Computed values

We ran HSE06 (relaxed in HSE06) + transition-state theory with r2SCAN prefactors on one hydrogen atom at an oxygen vacancy site in amorphous InGaZnO4 with a low density of 5.24 g/cm³ (average over sites) (remark: a learned potential made the glass; not checked against measurements) and found that its common logarithm of the jump frequency in s⁻¹ for the lowest-barrier H migration step among metal cations, charge state +1, at 100 °C is -4.2, its common logarithm of the jump frequency in s⁻¹ for the lowest-barrier H migration step among metal cations, charge state +1, at 250 °C is 0.9 and its common logarithm of the jump frequency in s⁻¹ for the lowest-barrier H migration step among metal cations, charge state +1, at 400 °C is 3.6. When the gas-phase dissociative electron attachment e⁻ + BCl2(OH) → BCl2⁻ + OH is calculated with CCSD(T)//ωB97X-D3(BJ) (remark: not checked against measurements), the thermochemical onset at 0 K is 4.86 eV. We ran B3LYP-D4/C-PCM on the first transition state in the aqueous oxidation of the Si-Si bond of Si(SiH3)2(OH)-SiH3 (a cluster model of silicon) by HO2⁻ (4 further explicit waters, etchant at 1 mol/L, multistep oxidation; at this point: Si-O forms) and found that its Si–Si_LG distance (LG: leaving group) is 2.351 angstrom, its magnitude of the imaginary wavenumber is 92 cm-1, its Si-O distance (forming bond) is 2.329 angstrom and its ∠(incoming group···central atom–leaving group) is 81 degrees. We ran rev-vdW-DF2 on the loss of one H atom from adsorbed NHN to the Ir(111) surface, leaving N2* and H* (remark: this method missed its lab check; the saddle is mainly another motion than the bond's breaking) and found that its ETS − EIS, with the adsorbed reactant as initial state is 0.66 eV. When Br2* → 2 Br* on the Si-terminated (10-12) surface of TaSi2 is calculated with RPBE//rev-vdW-DF2 (remark: the saddle is mainly another motion than the bond's breaking; a reactant or product has no intact minimum), the transition-state energy referenced to the vapor-phase reactant is -0.41 eV. When the SiClCH3* → CH3* + SiCl* step on the Si-terminated PtSi(011) surface, indexed with b < a < c is calculated with harmonic transition-state theory on rev-vdW-DF2 (remark: this method missed its lab check on barriers), the log10 k_fwd (s⁻¹) at 200 °C is 1.0, the log10 k_fwd (s⁻¹) at 300 °C is 3.1, the log10 k_fwd (s⁻¹) at 400 °C is 4.5 and the lg(k_rev/s⁻¹) at 300 °C, site-normalised, unit coverages is -1.5. When the reaction Rh(PF3)3* → Rh(PF3)2* + PF3* on Rh(111) is calculated with r2SCAN+rVV10//rev-vdW-DF2 (remark: this method puts whole depositions too far uphill; a bond is so stretched that an adsorbate may be little more than its pieces; the slab's lower magnetic state isn't used), the reaction energy for separately adsorbed reactants and products is -0.04 eV. When the gas-phase dissociative ionization e⁻ + Ta(NtBu)F → Ta(NtBu) + F⁺ + 2 e⁻ is calculated with r2SCAN-D4//ωB97X-D3(BJ) (remark: not checked against measurements), the thermochemical onset at 0 K is 23.92 eV. We ran BEEF-vdW on rescaled rev-vdW-DF2 geometries on hydrogen interstitial in the subsurface region of CoSi2(111) (Si-terminated) (energetically most favourable site 2.58–5.16 Å into the slab, at 2.0 H atoms per square nanometre) (remark: the same calculation in rev-vdW-DF2 missed its lab check on pure metals; the thin clean slab is slightly more stable with its upper planes slid) and found that its energy change per hydrogen atom absorbed from H2 gas (negative if energy is released) is 1.05 eV and its relative energy (on-surface hydrogen taken as zero) is 1.26 eV. We ran DFT-r2SCAN on the C11b WSi2 (411) twin boundary and found that its radius of the largest empty sphere, measured to the nearest atom center is 2.18 angstrom. When the cleavage of the Si–N bond in the silicon nitride model cluster Si(NH2)2(OH)-NHSiH3 by aqueous HF2⁻ in the presence of NH4⁺ (3 additional explicit water molecules, 1 M preassociated etchant, associative pathway) is calculated with ωB97M-V/C-PCM//B3LYP-D4 (remark: this method missed its lab check), the Gibbs free energy of the third intermediate (adduct) relative to the separated reactants at 25 °C is -42.5 kJ/mol, the relative Gibbs energy of TS4 (hydrogen transfer, 25 °C, separated reactants taken as zero) is -13.0 kJ/mol, the ΔG of adduct intermediate IM4 with respect to the separate reactants at 25 °C is -14.4 kJ/mol, the ΔG‡ of TS5 measured from the separated reactants (H-transfer step, 25 °C) is -2.0 kJ/mol, the G(fifth intermediate, adduct) − G(separated reactants) at 25 °C is -4.5 kJ/mol and the Gibbs free energy of TS6 (Si-N bond cleavage) relative to the separated reactants at 25 °C is 1.8 kJ/mol. We ran DFT-r2SCAN on Ge-site Ga (Ga(Ge)) in rutile germanium dioxide (charge -1, atom: Ge with 6 O at 1.85 to 1.92 Å, 2.9 Å from the defect) and found that its ground-state partial charge on germanium from Bader analysis is 2.59 e and its Δq_Bader(Ge) relative to the pristine bulk is 0.01 e. We ran B3LYP-D4/C-PCM with 12 explicit outer waters on aqueous C6H21N4³⁺ (singlet, protonated at amine N ×3; ligand, in any protonation state: triethylenetetramine) and found that its ⟨nHB⟩ donated to outer-shell waters is 6.3 and its avg. no. of H-bonds accepted from outer H₂O is 0.0. We ran r2SCAN-D4//ωB97X-D3(BJ) on the gas-phase dissociative ionization e⁻ + CBr3 → CBr2⁺ + Br + 2 e⁻ (remark: not checked against measurements) and found that its thermochemical onset at 0 K is 11.05 eV. We ran DFT-r2SCAN on Al-site In (In(Al)) in copper dialuminide (No. 140) (remark: not checked against measurements) and found that its defect formation energy of dissolved In, chemical potentials fixed by bulk In and bulk Al is 0.67 eV. We ran r2SCAN+rVV10 on NH2 adsorbed on Si(100)-(2×1), with one Cl on each dimer atom (coverage 0.85 per nm², intact) (remark: at best metastable, as a reacted form is lower in r2SCAN+rVV10; a bond of the surface opens) and found that its length of the shortest adsorbate-to-surface N-Si bond is 1.72 angstrom and its largest change in N–H bond distance upon adsorption is -0.011 angstrom. When an H-stacked WS2-on-MoS2 bilayer in metal-over-metal (AbA CbC) registry (site letters run upward, anions uppercase, layers constrained to equal in-plane lattice constants, doped between two symmetric gate electrodes, Fermi statistics at 300 K, nuclei fixed) is calculated with rev-vdW-DF2 (remark: not checked against measurements), the fraction of free carriers localised on layer 1 from the bottom at a hole concentration of 3×10¹³ cm⁻² is 0.44, the fraction of free carriers localised on layer 2 from the bottom at a hole concentration of 3×10¹³ cm⁻² is 0.56, the fraction of free carriers localised on layer 1 from the bottom at a hole concentration of 1×10¹³ cm⁻² is 0.43, the fraction of free carriers localised on layer 2 from the bottom at a hole concentration of 1×10¹³ cm⁻² is 0.57, the fraction of free carriers localised on layer 1 from the bottom at a hole concentration of 0.3×10¹³ cm⁻² is 0.42 and the fraction of free carriers localised on layer 2 from the bottom at a hole concentration of 0.3×10¹³ cm⁻² is 0.58. When the interface between fcc Cu(111) and CrB-type HfAl(001) (stack order bottom → top, 19:6 coincidence-lattice match, strained by at most 1.7%, twist angle 10° between consecutive crystals' close-packed rows) is calculated with r2SCAN + Landauer transport (remark: this method missed its lab check on sharp joins of pure metals; an idealized interface), the specific resistance (resistance × area) is 2.33 fΩ m², the R̄ (incident from bottom Cu) is 77.3 %, the R̄ (incident from the upper HfAl) is 40.2 % and the Landauer conductance divided by cross-sectional area is 0.2526 ×10¹⁵ S/m². When the reaction [C5H9O2]* + Ru(EtCp)2 → EtCp* + [C5H9O2]Ru(EtCp) (Ru(EtCp)2 = bis(ethylcyclopentadienyl)ruthenium) at a full inhibitor layer of pivalic acid (bound by tBuCOOH + OH* → C5H9O2* + H2O; 2.8 per nm²) on amorphous SiO2 with 4.1 OH per nm² (1.45 nm² cell, gas at 10 Pa) is calculated with transition-state theory on rev-vdW-DF2//r2SCAN+rVV10 (remark: not checked against measurements; from a constrained structure, not a true saddle; one patch of a glass that a learned potential made; the slab has a lower form; with estimated vibrations), the log10 k_fwd (k_fwd in s⁻¹, adsorbed reactant) at 250 °C is -33.7. We ran HSE06 ΔSCF on r2SCAN geometries on an In atom (with a share of the trapped electrons; neighbours O at 2.14, 2.15, 2.20 and 2.22 Å; nearest metal In at 3.02 Å; 1.61 Å from the defect) at an O vacancy (charge 0; the missing O was bonded to 4 In; nearest metals In at 1.6 Å, In at 2.0 Å, In at 2.2 Å, In at 2.6 Å and Ga at 3.7 Å) in amorphous In-Ga-Zn oxide (In:Ga:Zn = 4:1:1) (remark: not checked against measurements; a learned potential made the glass; it may ionize in a larger cell) and found that its EB(In 3d) − ⟨EB(In 3d, defect-free film)⟩ is -0.55 eV. When the reaction Al-N + H2 → Al-H + H-N of one molecule with one Al-N bond in amorphous AlN network (one reaction site selected for a low transition state, bond length 2.04 Å, 4 N on the attacked Al, 4 Al on the leaving N, angles to that bond at N of 87°, 114° and 116°) is calculated with rev-vdW-DF2 on r2SCAN+rVV10 geometries (remark: barely checked against measurements; a learned potential made the glass; probably about 0.2 eV too low, to judge by coupled cluster on molecules; the search is unsure in glasses with a metal), the transition-state energy relative to the gas-phase molecule and pristine glass is 0.84 eV and the Ea (from the molecule's lowest state next to the bond) is 0.40 eV. When the Ruddlesden-Popper phase Sr2TiO4 with 1 Pb substituted for Sr in a cell of 4 formula units (stress-free, space group Cm, the ideal Ruddlesden-Popper cell's axes a ≤ b) is calculated with DFT-PBEsol (remark: the same calculation in r2SCAN+rVV10 missed its lab check; the cell is polar, so this may be a frozen ferroelectric's response), the soft-mode wavenumber along a is 119 cm-1, the soft-mode frequency (E ∥ b) is 121 cm-1, the soft-mode frequency ωs in the c direction is 203 cm-1, the proportion of the ionic dielectric response along a arising from the soft phonon is 0.14, the soft-mode dielectric strength normalised to the sum over all polar phonons (E ∥ b) is 0.33 and the relative weight of the soft mode in the phonon part of the permittivity (E ∥ c) is 0.21. When AlH2I adsorbed on Al/Co-terminated CoAl(110) is calculated with RPBE//rev-vdW-DF2 (remark: the same calculation in rev-vdW-DF2 missed its lab check; some starts fell apart, so it may be short-lived), the adsorption energy E_ads (negative = bound) is -2.99 eV and the reaction energy of formation from solid aluminum, gaseous HI and gaseous H2 is -3.10 eV. When an inhibitor layer of imidazole (bound by imidazole + OH* → C3H3N2* + H2O) on OH-terminated amorphous HfO2 (6.7 OH nm⁻²) (surface cell area 1.19 nm², 0.8 molecules nm⁻²) is calculated with r2SCAN+rVV10 (remark: one patch of a glass that a learned potential made), the projected vdW area of the molecules per unit surface area, overlaps counted once is 0.19, the largest opening diameter is 9.8 angstrom and the mean h_top of the molecules, measured from the surface is 2.3 angstrom. When the first transition state in the aqueous cleavage of the Si-O bond of Si(OH)F2-OSiH3 (a cluster model of SiO2) by two HF (3 further explicit waters, etchant at 1 mol/L, its parts already together, associative path; at this point: Si-F forms) is calculated with ωB97M-V/SMD//B3LYP-D4, the Si–O(leaving group) Wiberg bond index is 0.74, the IAO net charge q(Si) of the central atom is 2.03 e, the q_IAO(leaving O) is -1.02 e and the Wiberg bond index (WBI) for the incipient Si–F bond is 0.19. We ran PBEsol on r2SCAN geometries on N-site Ru (Ru(N)) in tungsten mononitride (No. 221) (remark: not checked against measurements) and found that its E_sol(Ru) vs. bulk Ru and N2 is 2.84 eV. We ran ωB97M-V/SMD//B3LYP-D4 with no outer waters on the water-solvated [Cu(C5H7O2)(H2O)] complex (distorted T-shaped, singlet, ligand bound by 2 carbonyl O; ligand, in any protonation state: acetylacetonate) and found that its highest occupied orbital eigenvalue εH is -8.045 eV, its LUMO energy level (E_LUMO, potentially a diffuse state) is 0.625 eV, its continuum solvation free energy ΔG_solv is -63.6 kJ/mol and its electric dipole moment is 4.13 D. We ran r2SCAN+rVV10//rev-vdW-DF2 on the reaction SiH3N(C(CH3)(NCH3))(CH3)* → Me-amd* + SiH3* on Sc/Si-terminated ScSi(010) (axes c < a < b) (Me-amd: N,N'-dimethylacetamidinate) (remark: not checked against measurements; the program warned about an electronic state) and found that its reaction energy for separately adsorbed reactants and products is -0.91 eV. When gaseous SOBr2 (name: thionyl bromide) is calculated with ωB97X-D3(BJ), the S–O distance is 1.439 angstrom, the S–Br interatomic distance (central atom to ligand) is 2.231 angstrom, the θ_Br-S-Br is 97 degrees and the Br-S-O bond angle is 108 degrees. We ran r2SCAN+rVV10 on the GaAs(110)-supported Ti_2 cluster (bare support) (lowest-energy configuration found, surface reaction allowed) (remark: this method missed its lab check; it reacts with the surface, and a lower structure may well be missing) and found that its Eb = [n E_adatom/slab − E_cluster/slab − (n − 1) E_slab]/n is 0.42 eV, its E/atom above the bulk metal is 0.76 eV and its per-atom atomisation energy of the adsorbed cluster into gas-phase atoms, leaving the clean slab is 4.12 eV. When the complex formed by O-site F and O-site N (F(O)–N(O)) in monoclinic zirconia (global-minimum configuration found for each charge state) is calculated with DFT-HSE06 (remark: not checked against measurements), the ΔEf (q = 0) at a hydrostatic volume change ΔV/V0 = -1.5% is 39 meV, the ΔEf (q = 0) at a hydrostatic volume change ΔV/V0 = +1.5% is -32 meV, the change in defect formation energy at -2% biaxial strain in the (001) plane for charge state 0 is 80 meV, the change in defect formation energy at +2% biaxial strain in the (001) plane for charge state 0 is -73 meV, the change in defect formation energy at -1% strain under uniaxial stress along [100], charge state 0 is 24 meV and the change in defect formation energy at +1% strain under uniaxial stress along [100], charge state 0 is -24 meV. We ran ωB97X-D3(BJ) on gaseous SiH3O (name: siloxy radical) and found that its zero-point vibrational energy (ZPVE) is 0.714 eV, its lowest harmonic vibrational wavenumber is 511 cm-1 and its maximum harmonic vibrational wavenumber is 2261 cm-1.